First-principles data

At the scalar-relativistic Hartree-Fock level, the V + Ag system (two neutral atoms in free space) (ΔE = E_pair − ΣE_atom, lowest electronic state identified) (remark: not checked against measurements) shows an E_int at R = 0.6 Å of 1011.2 eV, an E_int at R = 0.7 Å of 563.9 eV, an E_int at R = 0.8 Å of 330.1 eV, an E_int at R = 0.9 Å of 202.9 eV, an E_int at R = 1 Å of 129.2 eV and an E_int at R = 1.1 Å of 84.29 eV. At the scalar-relativistic Hartree-Fock level, the Rb + Sb system (two neutral atoms in free space) (ΔE = E_pair − ΣE_atom, lowest electronic state identified) (remark: not checked against measurements) shows an E_int at R = 1.3 Å of 79.49 eV, an E_int at R = 1.4 Å of 56.18 eV, an E_int at R = 1.5 Å of 39.87 eV, an E_int at R = 1.6 Å of 28.49 eV, an E_int at R = 1.8 Å of 15.01 eV and an E_int at R = 2 Å of 8.402 eV. At the scalar-relativistic MP2 level, the Be + Pt system (two neutral atoms in free space) (ΔE = E_pair − ΣE_atom, lowest electronic state identified) (remark: not checked against measurements) shows an E_int at R = 0.45 Å of 680.6 eV, an E_int at R = 0.5 Å of 496.6 eV and an E_int at R = 0.6 Å of 279.5 eV. At the scalar-relativistic PBE0 level, an isolated pair of neutral Cu and Sn atoms (lowest electronic state found, relative to the separate atoms) (remark: not checked against measurements) shows an E_int at R = 0.3 Å of 8983.3 eV, an E_int at R = 0.35 Å of 6028.8 eV, an E_int at R = 0.4 Å of 4214.7 eV, an E_int at R = 0.45 Å of 3029.6 eV, an E_int at R = 0.5 Å of 2159.8 eV and an E_int at R = 0.6 Å of 1150.5 eV. At the scalar-relativistic MP2 level, the Ca + Cd system (two neutral atoms in free space) (ΔE = E_pair − ΣE_atom, lowest electronic state identified) (remark: not checked against measurements) shows an E_int at R = 1.3 Å of 44.64 eV, an E_int at R = 1.4 Å of 31.39 eV, an E_int at R = 1.5 Å of 22.48 eV, an E_int at R = 1.6 Å of 16.44 eV, an E_int at R = 1.8 Å of 9.114 eV and an E_int at R = 2 Å of 5.304 eV. At the scalar-relativistic MP2 level, the He + Kr system (two neutral atoms in free space) (ΔE = E_pair − ΣE_atom, lowest electronic state identified) (remark: the same calculation in r2SCAN missed its lab check on noble gases' repulsion below 80 eV) shows an E_int at R = 0.3 Å of 628.2 eV, an E_int at R = 0.35 Å of 450.7 eV, an E_int at R = 0.4 Å of 335.5 eV, an E_int at R = 0.45 Å of 254.4 eV, an E_int at R = 0.5 Å of 194.5 eV and an E_int at R = 0.6 Å of 116.3 eV. According to scalar-relativistic r2SCAN, the Ni + Ba system (two neutral atoms in free space) (ΔE = E_pair − ΣE_atom, lowest electronic state identified) (remark: not checked against measurements) has an E_int at R = 0.7 Å of 707.1 eV, an E_int at R = 0.8 Å of 418.5 eV, an E_int at R = 0.9 Å of 246.9 eV, an E_int at R = 1 Å of 147.0 eV, an E_int at R = 1.1 Å of 88.77 eV and an E_int at R = 1.2 Å of 54.10 eV. According to scalar-relativistic PBE0, an isolated pair of neutral Sb atoms (lowest electronic state found, relative to the separate atoms) (remark: not checked against measurements) has an E_int at R = 0.35 Å of 9510.8 eV, an E_int at R = 0.4 Å of 6648.5 eV, an E_int at R = 0.45 Å of 4831.6 eV, an E_int at R = 0.5 Å of 3585.5 eV, an E_int at R = 0.6 Å of 2032.8 eV and an E_int at R = 0.7 Å of 1191.2 eV. At the scalar-relativistic CCSD(T) level, the He + Sr system (two neutral atoms in free space) (ΔE = E_pair − ΣE_atom, lowest electronic state identified) (remark: not checked against measurements) shows an E_int at R = 2.2 Å of 0.653 eV, an E_int at R = 2.4 Å of 0.463 eV, an E_int at R = 2.6 Å of 0.342 eV, an E_int at R = 2.8 Å of 0.254 eV, an E_int at R = 3 Å of 0.187 eV and an E_int at R = 3.25 Å of 0.123 eV. At the scalar-relativistic MP2 level, the Ru + Pt system (two neutral atoms in free space) (ΔE = E_pair − ΣE_atom, lowest electronic state identified) (remark: not checked against measurements; lacks spin-orbit coupling, which matters here) shows an E_int at R = 1.1 Å of 151.4 eV, an E_int at R = 1.2 Å of 91.90 eV, an E_int at R = 1.3 Å of 55.41 eV, an E_int at R = 1.4 Å of 32.69 eV, an E_int at R = 1.5 Å of 18.45 eV and an E_int at R = 1.8 Å of 0.325 eV. At the scalar-relativistic LDA level, the Ne + Ca system (two neutral atoms in free space) (ΔE = E_pair − ΣE_atom, lowest electronic state identified) (remark: not checked against measurements) shows an E_int at R = 0.4 Å of 937.3 eV, an E_int at R = 0.45 Å of 699.7 eV, an E_int at R = 0.5 Å of 515.7 eV, an E_int at R = 0.6 Å of 285.1 eV, an E_int at R = 0.7 Å of 166.9 eV and an E_int at R = 0.8 Å of 104.5 eV. At the scalar-relativistic Hartree-Fock level, the Na + Xe system (two neutral atoms in free space) (ΔE = E_pair − ΣE_atom, lowest electronic state identified) (remark: not checked against measurements) shows an E_int at R = 0.2 Å of 10472.6 eV, an E_int at R = 0.25 Å of 6466.3 eV, an E_int at R = 0.3 Å of 4308.0 eV, an E_int at R = 0.4 Å of 2138.4 eV, an E_int at R = 0.45 Å of 1549.7 eV and an E_int at R = 0.5 Å of 1151.7 eV. At the scalar-relativistic PBE0 level, the C + Sn system (two neutral atoms in free space) (ΔE = E_pair − ΣE_atom, lowest electronic state identified) (remark: not checked against measurements) shows an E_int at R = 1 Å of 48.98 eV, an E_int at R = 1.1 Å of 30.58 eV, an E_int at R = 1.2 Å of 18.53 eV, an E_int at R = 1.3 Å of 10.54 eV, an E_int at R = 1.4 Å of 5.295 eV and an E_int at R = 1.5 Å of 1.952 eV. At the scalar-relativistic Hartree-Fock level, the Au + Bi system (two neutral atoms in free space) (ΔE = E_pair − ΣE_atom, lowest electronic state identified) (remark: not checked against measurements) shows an E_int at R = 0.45 Å of 8448.2 eV, an E_int at R = 0.5 Å of 5906.2 eV, an E_int at R = 0.6 Å of 3146.5 eV, an E_int at R = 0.7 Å of 1802.1 eV, an E_int at R = 0.8 Å of 1072.2 eV and an E_int at R = 0.9 Å of 659.8 eV. According to scalar-relativistic LDA, the Cr + Sb system (two neutral atoms in free space) (ΔE = E_pair − ΣE_atom, lowest electronic state identified) (remark: not checked against measurements) has an E_int at R = 0.3 Å of 7839.6 eV, an E_int at R = 0.35 Å of 5285.1 eV, an E_int at R = 0.4 Å of 3701.6 eV, an E_int at R = 0.45 Å of 2680.7 eV, an E_int at R = 0.5 Å of 1971.7 eV and an E_int at R = 0.6 Å of 1065.1 eV. At the scalar-relativistic PBE0 level, the Br + Re system (two neutral atoms in free space) (ΔE = E_pair − ΣE_atom, lowest electronic state identified) (remark: not checked against measurements) shows an E_int at R = 0.8 Å of 540.4 eV, an E_int at R = 0.9 Å of 334.2 eV and an E_int at R = 1 Å of 210.8 eV. At the scalar-relativistic Hartree-Fock level, the Be + Kr system (two neutral atoms in free space) (ΔE = E_pair − ΣE_atom, lowest electronic state identified) (remark: not checked against measurements) shows an E_int at R = 0.8 Å of 91.52 eV, an E_int at R = 0.9 Å of 62.83 eV, an E_int at R = 1 Å of 43.19 eV, an E_int at R = 1.1 Å of 29.62 eV, an E_int at R = 1.2 Å of 20.36 eV and an E_int at R = 1.3 Å of 14.12 eV. At the scalar-relativistic MP2 level, the C + K system (two neutral atoms in free space) (ΔE = E_pair − ΣE_atom, lowest electronic state identified) (remark: not checked against measurements) shows an E_int at R = 0.1 Å of 8559.1 eV, an E_int at R = 0.125 Å of 6024.8 eV, an E_int at R = 0.15 Å of 4465.3 eV, an E_int at R = 0.2 Å of 2683.7 eV, an E_int at R = 0.25 Å of 1714.8 eV and an E_int at R = 0.3 Å of 1141.8 eV. According to scalar-relativistic ωB97M-V, the B + N system (two neutral atoms in free space) (ΔE = E_pair − ΣE_atom, lowest electronic state identified) (remark: not checked against measurements) has an E_int at R = 0.05 Å of 7370.3 eV, an E_int at R = 0.07 Å of 4737.7 eV, an E_int at R = 0.1 Å of 2870.7 eV, an E_int at R = 0.125 Å of 2045.2 eV, an E_int at R = 0.15 Å of 1516.6 eV and an E_int at R = 0.2 Å of 896.2 eV. At the scalar-relativistic LDA level, the Kr + Zr system (two neutral atoms in free space) (ΔE = E_pair − ΣE_atom, lowest electronic state identified) (remark: not checked against measurements) shows an E_int at R = 1.3 Å of 59.33 eV, an E_int at R = 1.4 Å of 40.24 eV, an E_int at R = 1.5 Å of 27.37 eV, an E_int at R = 1.6 Å of 18.59 eV, an E_int at R = 1.8 Å of 8.403 eV and an E_int at R = 2 Å of 3.507 eV. According to scalar-relativistic PBE0, the Sn + I system (two neutral atoms in free space) (ΔE = E_pair − ΣE_atom, lowest electronic state identified) (remark: not checked against measurements) has an E_int at R = 1.4 Å of 58.91 eV, an E_int at R = 1.5 Å of 39.88 eV, an E_int at R = 1.6 Å of 26.72 eV, an E_int at R = 1.8 Å of 10.93 eV, an E_int at R = 2 Å of 3.061 eV and an E_int at R = 2.2 Å of -0.735 eV. At the scalar-relativistic r2SCAN level, an isolated pair of neutral N and Na atoms (lowest electronic state found, relative to the separate atoms) (remark: not checked against measurements) shows an E_int at R = 0.3 Å of 844.8 eV, an E_int at R = 0.35 Å of 591.6 eV, an E_int at R = 0.4 Å of 420.3 eV, an E_int at R = 0.45 Å of 303.1 eV, an E_int at R = 0.5 Å of 221.4 eV and an E_int at R = 0.6 Å of 123.5 eV. At the scalar-relativistic CCSD(T) level, the B + Rb system (two neutral atoms in free space) (ΔE = E_pair − ΣE_atom, lowest electronic state identified) (remark: not checked against measurements) shows an E_int at R = 1.5 Å of 6.742 eV, an E_int at R = 1.6 Å of 4.837 eV, an E_int at R = 1.8 Å of 2.379 eV, an E_int at R = 2 Å of 0.908 eV, an E_int at R = 2.2 Å of 0.046 eV and an E_int at R = 2.4 Å of -0.394 eV. According to scalar-relativistic CCSD(T), the K + As system (two neutral atoms in free space) (ΔE = E_pair − ΣE_atom, lowest electronic state identified) (remark: not checked against measurements) has an E_int at R = 0.9 Å of 169.8 eV, an E_int at R = 1 Å of 113.4 eV, an E_int at R = 1.1 Å of 75.34 eV, an E_int at R = 1.2 Å of 49.98 eV, an E_int at R = 1.3 Å of 33.34 eV and an E_int at R = 1.4 Å of 22.48 eV.